Computed values

Compound  Symmetry  Functional  Shear modulus [GPa]  Young's modulus [GPa]
MgTi₂Tc  Fm3̄m, no. 225  DFT-r2SCAN  14  40